compound; space group; system; functional; result
Mg2ZnP2; P3m1; temperature: melting, phases: both; ab initio molecular dynamics (r2SCAN, at a learned potential's melting point); V_solid at the calculated melting point Tm (ab initio MD) 19.92 Å³/atom
AlTiZr (10-13) surface; P63/mmc; -; r2SCAN+rVV10; electron work function 3.86 eV
Ga2BaI6; R3; -; HSE06+D3; enthalpy of formation -1.01 eV per atom
MnCu2SiTe4; I-42m; -; r²SCAN; enthalpy of formation -0.23 eV per atom
InV2N (10-13) surface; P63/mmc; -; r²SCAN; surface energy σ 1.66 J m⁻²
GeO; P212121; -; r²SCAN; magnetization M 0.00 μB/atom
AlInTe3; Cc; -; HSE; calculated VBM–CBM gap 1.84 eV
SnAu2HgSeS3; Cm; -; HSE06 with spin-orbit coupling where it matters, at 300 K; valence-band DOS effective mass md* from HSE06 1.12 m₀
La3InTe6; Pnnm; (010) surface; the study of adsorption in HSE06+D4 (starting from r2SCAN+rVV10's structures); ΔE_ads of S (HSE06-D4) -1.19 eV
NbPSe; Immm; -; GGA-PBEsol; "mean surface energy of the equilibrium morphology 0.71 J m⁻²; proportion of the equilibrium particle surface occupied by the dominant facet type 62 %; flatness of the equilibrium crystal shape 1.74; elongation of the Wulff shape 1.2; sphericity of the Wulff shape 0.80; formation energy ΔEf for a 5 nm crystallite -0.706 eV per atom"
ordered Cd0.8Zn0.2S; R3m; -; r²SCAN; volume 24.2 Å³/atom
K2GeSe4; P21/c; (210) surface; r2SCAN+rVV10; surface energy σ 0.28 J m⁻²
ramsayite (Ti2Na2Si2O9); -; -; r²SCAN; magnetization M 0.00 μB/atom
WTi7Ca32N32; P1; -; r2SCANh; calculated VBM–CBM gap 0.63 eV
InAgTi4; Cmmm; -; r²SCAN; enthalpy of formation -0.14 eV per atom
SnCaSe2 (110) surface; P4/mmm; -; r²SCAN; ionisation energy 3.62 eV